r2SCAN+rVV10 with HSE06 band edges run on c-BN(111)A with a hexagonal AlN(10-10) overlayer, coincidence cell 4 finished: band offset VBM(AlN) − VBM(BN) = 0.285 eV, band offset CBM(AlN) − CBM(BN) = 0.138 eV